Simulation summary

Q: What does r2SCAN+U give for Na3Sc3MoO8 (space group C2/m)?
A: The formation energy is -2.94 eV/atom.

Task: estimate the DFT (r2SCAN) result for Rb3ScV2O8 (space group #164).
Answer: formation energy -2.77 eV/atom

Q: What does DFT (r2SCAN) give for NaLi4AuO4 (space group #12)?
A: The formation energy is -1.58 eV/atom.

Task: estimate the DFT (r2SCAN) result for Au12Zn3In (space group P4/mmm).
Answer: formation energy -0.12 eV/atom

Q: What does DFT (r2SCAN) give for Ag4ZnSn (space group #123)?
A: The formation energy is 0.04 eV/atom.

Task: estimate the DFT (r2SCAN) result for RhIr2Al8 (space group #71).
Answer: formation energy -0.69 eV/atom

Q: What does r2SCAN+rVV10 give for LiUBr6 (space group #5)?
A: The formation energy is -1.50 eV/atom.

Q: What does DFT (r2SCAN) give for Sc2Ni3Al (space group #194)?
A: The formation energy is -0.60 eV/atom.

Task: estimate the r2SCAN+rVV10 result for NaMgIn2Cl5 (space group Cmc21).
Answer: formation energy -1.61 eV/atom

Q: What does DFT (r2SCAN) give for La5Ru3Al2 (space group #199)?
A: The formation energy is -0.47 eV/atom.

Task: estimate the DFT (r2SCAN) result for AuNbSe2 (space group #194).
Answer: formation energy -0.69 eV/atom

Task: estimate the r2SCAN+rVV10 result for Tl2TiCl4F2 (space group C2/m).
Answer: formation energy -2.12 eV/atom